| Crystal | Case | Functional | Result |
|---|---|---|---|
| SiH2(NEt2)2 adsorbed on bare MgO(100) | coverage 0.57 per nm², intact | r²SCAN+rVV10 | net atoms-in-molecules (Bader) charge on the adsorbate -0.11 e; adsorption-induced vacuum level shift -0.02 eV |
| gaseous Ge(guan)2 | guan: N,N'-diisopropyl-2-dimethylamidoguanidinato | PBE0-D3(BJ) | molecular dipole 2.01 D; E(HOMO) -5.26 eV; theoretical HOMO-LUMO energy gap 4.98 eV; zero-point energy (ZPE) 1524.7 kJ/mol; standard entropy S° at 298 K 824 J/(mol K); harmonic wavenumber of the strongest infrared band 1596 cm-1 |